Calculated properties

Crystal & Space group & Case & Method & Result \\
\hline
Ba3CaTeSe3 & Amm2 & - & HSE06 & computed band gap E$_{g}$ 2.6 eV \\
ZrNbMn$_{2}$ & Fm$\bar{3}$m, No. 225 & (110) surface plane, 4.4 Å film & MS-PBEl & electronic density of states near the Fermi level (within about 0.2 eV) 0.970 states/eV per atom; spin polarization around the Fermi energy -15.23 %; largest on-site spin moment 2.923 μ_B \\